First-principles data

compound; case; theory; remark; quadrupole coupling C_Q of ⁷¹Ga [MHz]; field-gradient asymmetry η
a-InGaZnO4 (low density, 5.53 g/cc); "Ga atom (neighbours O at 1.86, 1.91, 2.02 and 2.05 Å; H at 1.72 Å; nearest metal Zn at 2.63 Å; 1.72 Å from the defect) at an O vacancy holding one H (charge +1; as H on metal; the missing O was bonded to 1 Ga and 3 Zn; nearest metals Ga at 1.9 Å, Zn at 2.1 Å, Zn at 2.7 Å, Zn at 3.3 Å and Zn at 3.4 Å)"; LAK on r2SCAN geometries; "such values missed their lab check; a learned potential made the glass"; -20.5; 0.36